Crystal; Theory; Remark; Complex binding energy (neutral defects, energy cost of separating the pair) [eV]
Mo_S + V_S pair on opposite faces of a free-standing 2H-MoS₂ monolayer; r2SCAN+rVV10; not checked against measurements; -0.07
tungsten-for-sulfur substitution paired with a neighbouring sulfur vacancy within the same sulfur sublayer of free-standing 1L 2H-WS₂; rev-vdW-DF2; not checked against measurements; 0.99